{"formula": "InAs", "sg": "F-43m, no. 216", "case": "biaxial tension, εxx = εyy, σzz = 0, z ⊥ (110)", "xc": "RPBE", "mean in-plane true stress σ∥ (biaxial ε = 12%) [GPa]": 6.77, "mean in-plane true stress σ∥ (biaxial ε = 14%) [GPa]": 7.10, "mean in-plane true stress σ∥ (biaxial ε = 16%) [GPa]": 7.22, "mean in-plane true stress σ∥ (biaxial ε = 18%) [GPa]": 7.20, "mean in-plane true stress σ∥ (biaxial ε = 20%) [GPa]": 7.04}
{"formula": "ZnO", "sg": "P63mc, no. 186", "case": "wurtzite phase, (10-10) biaxial tension, equal in-plane strains, zero stress normal to the plane", "xc": "RPBE", "remark": "past the first instability in r2SCAN", "mean in-plane true stress σ∥ (biaxial ε = 13%) [GPa]": 15.5, "mean in-plane true stress σ∥ (biaxial ε = 14%) [GPa]": 11.5}
{"formula": "WC", "sg": "P-6m2, no. 187", "case": "WC structure, (0001) biaxial tension, equal in-plane strains, zero out-of-plane normal stress", "xc": "DFT-PBEsol", "mean in-plane true stress σ∥ (biaxial ε = 12%) [GPa]": 64.0, "mean in-plane true stress σ∥ (biaxial ε = 14%) [GPa]": 68.2}
{"formula": "ZrN", "sg": "Fm-3m, no. 225", "case": "biaxial tension, εxx = εyy, σzz = 0, z ⊥ (111)", "xc": "DFT-PBEsol", "remark": "past the first instability in r2SCAN", "mean in-plane true stress σ∥ (biaxial ε = 12%) [GPa]": 40.4, "mean in-plane true stress σ∥ (biaxial ε = 14%) [GPa]": 43.8, "mean in-plane true stress σ∥ (biaxial ε = 16%) [GPa]": 45.8, "mean in-plane true stress σ∥ (biaxial ε = 17%) [GPa]": 46.1, "mean in-plane true stress σ∥ (biaxial ε = 18%) [GPa]": 45.9, "mean in-plane true stress σ∥ (biaxial ε = 18.5%) [GPa]": 44.8}
{"formula": "LiTaO3", "sg": "R3c", "case": "LiNbO3-type structure, in biaxial tension in (0001), equal strains in the plane, free along its normal", "xc": "RPBE", "remark": "the structure may change to another form before the highest stress; past the first instability in r2SCAN", "mean in-plane true stress σ∥ (biaxial ε = 12%) [GPa]": 13.0, "mean in-plane true stress σ∥ (biaxial ε = 14%) [GPa]": 16.3, "mean in-plane true stress σ∥ (biaxial ε = 16%) [GPa]": 18.6, "mean in-plane true stress σ∥ (biaxial ε = 18%) [GPa]": 20.0, "mean in-plane true stress σ∥ (biaxial ε = 20%) [GPa]": 20.5, "mean in-plane true stress σ∥ (biaxial ε = 22%) [GPa]": 20.1}
{"formula": "BAs", "sg": "F-43m, no. 216", "case": "biaxial tension, εxx = εyy, σzz = 0, z ⊥ (111)", "xc": "RPBE", "mean in-plane true stress σ∥ (biaxial ε = 0.8%) [GPa]": 2.59, "mean in-plane true stress σ∥ (biaxial ε = 2%) [GPa]": 6.11, "mean in-plane true stress σ∥ (biaxial ε = 4%) [GPa]": 11.1, "mean in-plane true stress σ∥ (biaxial ε = 6%) [GPa]": 15.1, "mean in-plane true stress σ∥ (biaxial ε = 8%) [GPa]": 18.2, "mean in-plane true stress σ∥ (biaxial ε = 10%) [GPa]": 20.6}